Calculated properties

r2SCAN meta-GGA gives a ZnGeO₃ ilmenite(11-20) slab (7.5-Å-thick slab) (remark: doubtful: it includes the strain energy of another functional's geometry) a surface energy of 1.3 J/m².
In the lab, SiO2 (amorphous) shows a mean surface energy of 0.259 J/m² (296 K, heat of solution). PBE+D3(BJ) predicts that the (110) surface plane of orthorhombic tridymite (SiO₂) (space group C222₁, no. 20) (13.2-Å-thick slab) (remark: doubtful: it includes the strain energy of another functional's geometry) has a surface energy of 1.9 J/m².
PET-OMAD-S (machine-learned potential) predicts that a GaBP₂(11-20) slab (space group P3m1, no. 156) (7.0-Å-thick slab) has a surface energy of 0.7 J/m².
DFT (PBEsol) gives the (11-20) surface of wurtzite BP (space group P63mc) (14.4 Å film) (remark: doubtful: it includes the strain energy of another functional's geometry) a surface energy of 1.8 J/m².
DFT (PBEsol) predicts that a hexagonal BiNa₃(0001) slab (space group P6₃/mmc, no. 194) (8.4-Å-thick slab) has a surface energy of 0.4 J/m².
PET-MAD-S 1.6 (machine-learned potential) predicts that the (11-20) surface of CuPt-ordered Ga2PAs (space group R3m) (4.0 Å film) has a surface energy of 0.6 J/m².
MACE-MPA-0 (machine-learned potential) gives the (010) surface of W3Re (space group Immm) (4.4 Å film) a surface energy of 2.9 J/m².
WC gives the (001) surface plane of tantalum niobium silicide Ta₂NbSi₆ (space group C222, no. 21) (6.6-Å-thick slab) (remark: doubtful: it includes the strain energy of another functional's geometry) a surface energy of 2.6 J/m².